1. PtPdTe4 in P21/c: TM calculated band gap 0.00 eV
2. CuIn3P2Se2 in P-4m2: HSEsol calculated band gap 0.78 eV
3. Li2AgSO4F in P-42m: HSE06 calculated band gap 3.89 eV
4. Cs2Pb2STe2 in C2/m: vdW-DF3-opt2 calculated band gap 0.83 eV
5. Sn2GeSiO8 in C2/m: HSE06 calculated band gap 3.48 eV
6. CsRbLiGaH6 in P3m1: r2SCAN calculated band gap 1.91 eV
7. Ta5Ru in C2/m, uniaxial [010] strain of +3%: LDA calculated band gap 0.00 eV
8. 18R-zinc sulphide: HSE06 calculated band gap 3.40 eV [lab value: ZnS (phase not stated): band gap = 3.54 eV (298 K)]